RbHS (Cmcm), -1% biaxial strain in the (001) plane by r2SCAN -> lowest zone-center optical phonon frequency (negative if imaginary) 49.25 cm-1, ε∞ (isotropic average) 2.722, static refractive index n(0) averaged over directions 1.650
In2Al3As4Sb (R3m), on the lattice of In2Al3P4Sb by r2SCAN -> lowest zone-center optical phonon frequency (negative if imaginary) 31.92 cm-1
Al2OTi6 (Fm-3m, no. 225) by HSE06 -> lowest zone-center optical phonon frequency (negative if imaginary) 186.9 cm-1
CsLaTe2 (R3m) by MACE-MPA-0+D3(BJ) (machine-learned potential) -> lowest zone-center optical phonon frequency (negative if imaginary) 47.33 cm-1
Ga3InP2Sb2 (P3m1, no. 156), +1.5% biaxial strain parallel to (0001) by PBEsol -> lowest zone-center optical phonon frequency (negative if imaginary) 36.67 cm-1
AgGa3Sc2 (Pmm2, no. 25), under an applied pressure of 16 GPa by r2SCAN -> lowest zone-center optical phonon frequency (negative if imaginary) 89.96 cm-1
C2InNb4Zn (P-6m2, no. 187) by PBEsol -> lowest zone-center optical phonon frequency (negative if imaginary) 68.71 cm-1, ρph(300 K) in the ab plane 28.80 μΩ·cm, phonon-limited electrical resistivity ρc at 300 K 49.94 μΩ·cm, EPC constant λ 0.318, conduction-electron mean free path at 300 K 6.589 nm
V4MoC4 (I4/m) by PBEsol -> lowest zone-center optical phonon frequency (negative if imaginary) 145.6 cm-1
BGa3N3P (P3m1, no. 156) by PBEsol -> lowest zone-center optical phonon frequency (negative if imaginary) 99.92 cm-1
AuHfMgZn (F-43m, no. 216) by PBEsol -> lowest zone-center optical phonon frequency (negative if imaginary) 99.05 cm-1
vanadium monoxide (P4/nmm, no. 129) by HSE06 -> lowest zone-center optical phonon frequency (negative if imaginary) 35.39 cm-1
monoclinic zirconium dioxide, under an applied pressure of 10 GPa by PBEsol -> lowest zone-center optical phonon frequency (negative if imaginary) 184.1 cm-1, mean κ_lat (T = 300 K) 16.11 W/(m K), lattice thermal conductivity (κxx + κyy + κzz)/3 at 300 K with one isotope per element 16.33 W/(m K); vs experimental value: ZrO2 (monoclinic, P21/c) at ambient pressure: thermal conductivity = 7.1 W/(m K) (ceramic, 298 K)
In4S3Se (Cm, no. 8), under biaxial strain of +1% in the (100) plane, other dimensions fixed by HSE06+D3(BJ) -> lowest zone-center optical phonon frequency (negative if imaginary) 46.77 cm-1
AgAlGe (F-43m, no. 216) by PBEsol -> lowest zone-center optical phonon frequency (negative if imaginary) 116.3 cm-1
Al2Mo3W3 (P-4m2, no. 115) by PBEsol -> lowest zone-center optical phonon frequency (negative if imaginary) 76.52 cm-1
HgGaAsS (R3m) by BEEF-vdW -> lowest zone-center optical phonon frequency (negative if imaginary) 31.03 cm-1
MgY2Co2 (Immm), at 1.5 GPa by r2SCAN -> lowest zone-center optical phonon frequency (negative if imaginary) 123.5 cm-1
Al2In3P5 (I-4m2, no. 119), -2% biaxial strain parallel to (001) by PBEsol -> lowest zone-center optical phonon frequency (negative if imaginary) 53.51 cm-1
Mo8W (I4/mmm, no. 139) by r2SCAN -> lowest zone-center optical phonon frequency (negative if imaginary) 125.3 cm-1
NbNi2O7P (Cm, no. 8) by HSE06 (remark: not the ground state) -> lowest zone-center optical phonon frequency (negative if imaginary) 93.01 cm-1
Ag4Rh (I4/m, no. 87), +1.2% [001] uniaxial strain by HSE06 -> lowest zone-center optical phonon frequency (negative if imaginary) 103.7 cm-1
Cu2Eu3Mg2P4 (P-3m1, no. 164), lattice fixed to that of Ba3Mg2Cu2P4 by PBEsol -> lowest zone-center optical phonon frequency (negative if imaginary) 40.65 cm-1
Rb2Ga2SiGe (P-6m2), +1% biaxial strain in the (0001) plane by r2SCAN -> lowest zone-center optical phonon frequency (negative if imaginary) 44.30 cm-1
Au2GaPbZn (P3m1, no. 156) by PBEsol -> lowest zone-center optical phonon frequency (negative if imaginary) 40.51 cm-1
Cd4SSe3 (R3m, no. 160) by PET-OMat-S (machine-learned potential) -> lowest zone-center optical phonon frequency (negative if imaginary) 28.29 cm-1
MoNb3W2 (P2/m, no. 10), +0.75% [001] uniaxial strain by PET-OMat-S (machine-learned potential) -> lowest zone-center optical phonon frequency (negative if imaginary) 101.1 cm-1
germanium selenide (Pmn21, no. 31) by LDA (remark: doubtful) -> lowest zone-center optical phonon frequency (negative if imaginary) -29.15 cm-1
Al4Co6NbTa (I4/mmm, no. 139), -0.75% biaxial strain parallel to (001) by PBEsol -> lowest zone-center optical phonon frequency (negative if imaginary) 104.2 cm-1
Ag2LaPtGa (I4mm) by PET-MAD-S 1.6 (machine-learned potential) -> lowest zone-center optical phonon frequency (negative if imaginary) 80.85 cm-1
Al4N3P (P-43m, no. 215), under an applied pressure of 16 GPa by r2SCAN -> lowest zone-center optical phonon frequency (negative if imaginary) 253.2 cm-1
zinc blende GeSi, -1.2% biaxial strain parallel to (110) by Tersoff (force field) -> lowest zone-center optical phonon frequency (negative if imaginary) 450.4 cm-1
CoAg5 (Cmmm) by PET-OMat-S (machine-learned potential) (remark: not the ground state) -> lowest zone-center optical phonon frequency (negative if imaginary) 90.36 cm-1